{"formula": "dissociation of adsorbed CH2C(CH2)O into adsorbed CH2C(CH)O and H on Cu(111)", "xc": "RPBE//rev-vdW-DF2", "remark": "not checked against measurements", "reaction energy (each species adsorbed separately) [eV]": 1.17}
{"formula": "gas-phase reaction TaCl5(NMe3) → TaCl5 + NMe3", "xc": "CCSD(T)//PBE0-D3(BJ)", "remark": "not checked against measurements", "bond dissociation enthalpy at 298 K [kJ/mol]": 109.3}
{"formula": "dissociative attachment of a free electron to an isolated SeBr molecule producing Se and Br⁻", "xc": "PBE0-D3(BJ)//ωB97X-D3(BJ)", "remark": "not checked against measurements", "thermochemical threshold energy at 0 K [eV]": -0.82}
{"formula": "uncovered (111) face of rhodium", "case": "C atom (bonded to 3 H and C) of intact adsorbed BuSH, adsorbed at an areal density of 1.01/nm²", "xc": "RPBE ΔSCF on r²SCAN+rVV10 geometries", "remark": "its lab check passed, but had no case like this; at best metastable, as a reacted form is lower", "core-level C 1s binding energy (from the Fermi level, calibrated to one measured line) [eV]": 284.38}